Computed values

| Formula | Case | Method | Remark | H passivation (binding) energy vs. interstitial H at 8.3 Å depth in Si0.75Ge0.25, E_F − E_VBM = 0 in Si0.75Ge0.25, positive if bound [eV] | Binding energy (positive if bound) relative to interstitial H 8.3 Å into the Si0.75Ge0.25, Fermi level at mid-gap of Si0.75Ge0.25 [eV] | E_bind(H) w.r.t. H_i 8.3 Å into Si0.75Ge0.25, positive if bound, E_F at CBM(Si0.75Ge0.25) [eV] |
|---|---|---|---|---|---|---|
| P on Si's site with added H near the interface of SiO2 on Si0.75Ge0.25(001) strained to Si | 3.5 Å into the Si0.75Ge0.25 from interface 1 | HSE06 | one site in one model; the passivant doesn't stay bonded at the defect; not checked against measurements | -0.09 | 0.64 | 0.64 |